Calculated properties

Task: estimate the DFT-HSE06 result for CaYCo2Ga [Imm2].
Answer: density of states within about 0.2 eV of the Fermi level 0.481 states/eV per atom

Q: What does DFT-PBEsol give for monoclinic La6AgAuO12 [C2/m]?
A: The theoretical band gap is 1.2 eV.

Task: estimate the DFT-PBEsol result for tetragonal MnPd3Zn4 [P4/mmm] (biaxially strained by +1% in the (001) plane).
Answer: net moment 0.4 μB per atom

Q: What does WC give for trigonal NaLiZnS2 [P3m1] (biaxially strained by +0.75% in the (0001) plane)?
A: The hole mass (harmonic mean over directions) is 0.684 m_e.